RPBE//r2SCAN+rVV10 run on Si(001)-(2×1):H surface, apart from the reacting sites, reaction NH3(g) → NH2* + H* (dissociative adsorption) at the two atoms of one dimer (bare Si and bare Si), 2.36 nm² cell (remark: not checked against measurements) finished: E_ads of the unreacted molecule (negative = bound) = -0.92 eV, reaction energy ΔE, separated reactants → product = -1.85 eV
r2SCAN+rVV10//rev-vdW-DF2 run on the reaction HCl* → Cl* + H* on Al-terminated θ-CuAl2(001) precovered with 5.5 Cl per nm², 1.46 nm² cell (remark: the same calculation in rev-vdW-DF2 missed its lab check on clean surfaces' barriers) finished: reverse Ea relative to isolated adsorbed products = 1.51 eV
r2SCAN+rVV10 run on H-covered Ge(001)-2×1, with its top layer of Si, reaction H* + H* → H2(g) (recombinative desorption) with one atom from each of two neighbouring top atoms that aren't dimerised (SiH-H and SiH-H), 2.56 nm² cell (remark: this method missed its lab check on barriers; a lower path may exist) finished: forward activation energy = 2.70 eV, Ea,rev (from adsorbed products) = 2.45 eV
PBEsol ΔSCF on r2SCAN+rVV10 geometries run on α-cristobalite SiO2(101) with 4.9 single silanols per nm², N atom (in a molecule with no bond to the surface; bonded to 2 C and Hf; one of 4 alike) of intact adsorbed Hf(NEtMe)4, coverage 0.61 per nm² (remark: not checked against measurements; at best metastable, as a reacted form is lower) finished: XPS chemical shift of N 1s referenced to N bonded to 2 C and one Hf in TEMAHf vapor = 0.21 eV
LAK on r2SCAN geometries run on amorphous In-Zn oxide (In:Zn = 1:5), O atom (of those within 4 Å) whose 1s level changes most at an O vacancy (charge 0) (remark: such values missed their lab check; a learned potential made the glass; some sites may ionize in a larger cell) finished: absolute value of C_Q(¹⁷O), averaged over 8 sites = 2.62 MHz, lowest absolute value of C_Q(¹⁷O) across 8 sites = 1.21 MHz, ¹⁷O NMR quadrupolar coupling magnitude abs(C_Q), highest of 8 sites = 4.07 MHz, ¹⁷O C_Q magnitude std. dev. (1σ, 8 sites) = 0.99 MHz, mean absolute ¹⁷O NQCC (C_Q) for the 3 sites with a first coordination shell of 1 In and 3 Zn = 3.17 MHz, size of the quadrupole coupling C_Q of ¹⁷O (mean over the 3 sites where it's bonded to 4 Zn) = 2.15 MHz
DFT (r2SCAN) run on amorphous InGaZnO_x (In/Ga/Zn molar ratio 3/2/1), O atom (bonded to 4 In; 3.91 Å from the defect) at an O vacancy (charge 0; the missing O was bonded to 2 In and 2 Ga; nearest metals In at 2.1 Å, In at 2.1 Å, Ga at 2.1 Å, Ga at 2.4 Å and In at 3.5 Å) (remark: such values missed their lab check; a learned potential made the glass) finished: ¹⁷O quadrupole coupling constant (C_Q) = 1.98 MHz, asymmetry ηQ of the quadrupole coupling tensor = 0.61
rev-vdW-DF2 run on the reaction Rh(C2H4)2(Cp)* + O* → Rh(cyclo[CCHCHCHCH])(C2H4)2* + OH* on Rh(111) precovered with 5.1 O per nm², 1.57 nm² cell (remark: this method missed its lab check on clean surfaces' barriers; the clean surface's cell may differ in width) finished: transition-state destabilisation relative to the clean surface, both energies referenced to the gas (positive = less stable) = 0.45 eV
DFT (r2SCAN) run on polar orthorhombic (Pca21) ZrO2 with V on 12.5% of the cation sites and compensating vacancies on 3.12% of the cation sites, stress-free, one quasi-random Zr27V4O64 cell, single domain, axis 1 the long one and 3 along the polarization as counted from fluorite (remark: not checked against measurements) finished: 33 component of the piezoelectric stress tensor e = -1.37 C m⁻², 31 component of the piezoelectric stress tensor e = -1.78 C m⁻², 32 component of the piezoelectric stress tensor e = -1.76 C m⁻², 15 component of the piezoelectric stress tensor e = -0.32 C m⁻², 24 component of the piezoelectric stress tensor e = 0.81 C m⁻²
DFT (PBEsol) run on Cu GB diffusion in fcc Al (along the Σ3(112)[1-10] STGB) (remark: the same calculation in r2SCAN missed its lab check) finished: migration energy of the Cu–vacancy pair on Al sites along [11-1] = 1.10 eV, Em(Cu_i) along [1-10], interstitial or interstitialcy = 0.63 eV, Em(Cu_i) along [11-1], interstitial or interstitialcy = 1.26 eV
PW6B95-D3(BJ)//ωB97X-D3(BJ) run on prereaction complex for the ligand exchange SnCl4(g) + Al(C2H5)3(g) → Sn(C2H5)Cl3(g) + Al(C2H5)2Cl(g), singlet (remark: not checked against measurements) finished: H(298 K) − ΣH(free reactants, 298 K) = -30.0 kJ/mol
rev-vdW-DF2 run on I atom transfer from adsorbed AlI2 to the Al-terminated Al3Ti(110) surface, leaving AlI* (remark: this method missed its lab check; the top lies below the separated reactants or products) finished: Ea from the adsorbed reactant = 0.25 eV
r2SCAN + a Boltzmann size-effect model run on orthorhombic Ca2 Mg1 Pt2 (Immm), (110) top surface, current along [1-11], single crystal with fully diffuse surfaces (remark: not checked against measurements; its bulk resistivity comes from a calculation that missed its lab check) finished: resistivity of a 5 nm wide square wire at 295 K = 49.0 micro-ohm cm, resistivity of a 10 nm wide square wire at 295 K = 30.0 micro-ohm cm, resistivity of a 20 nm wide square wire at 295 K = 20.2 micro-ohm cm
r2SCAN+rVV10//rev-vdW-DF2 run on fragmentation of surface-bound AlCp(CH3CH(CH2)CH3)2 into Al(CH3CH(CH2)CH3)2 and cyclopentadienyl adsorbates on the aluminum/cobalt-terminated (110) facet of CoAl (remark: this method puts whole depositions too far uphill; the slab's lower magnetic state isn't used) finished: reaction energy at infinite separation of the adsorbed species = -0.01 eV
ωB97M-V//ωB97X-D3(BJ) run on gas-phase dissociation ZrMeCl3⁻ → ZrCl3⁻ + CH3 (remark: not checked against measurements; a ground state's spin is unsure) finished: dissociation energy D_0 = 2.85 eV
DFT (r2SCAN) run on β-Si3N4 (P63/m), As on N's site, on the N site with 3 Si neighbours at a mean 1.74 Å, net spin 1 μB at charge -3 and 0 μB at charge -4 (remark: it has rearranged away from the named sites; one charge is never the lowest (negative U); an unsure charge correction; such values missed their lab check) finished: spectral width of the emission at T = 0 K (h⁺ capture, initial q = -4) = 0.45 eV
HISS + transition-state theory with r2SCAN prefactors run on oxygen vacancy, low-density amorphous InGaZnO4, 5.24 g/cc, 168-atom sample no. 4 (remark: a learned potential made the glass; not checked against measurements) finished: log10 diffusion coefficient (cm²/s) of the defect with charge +2 at T = 100 °C = -28.3, log10 diffusion coefficient (cm²/s) of the defect with charge +2 at T = 200 °C = -22.8, log10 diffusion coefficient (cm²/s) of the defect with charge +2 at T = 300 °C = -19.2, log10 diffusion coefficient (cm²/s) of the defect with charge +2 at T = 400 °C = -16.7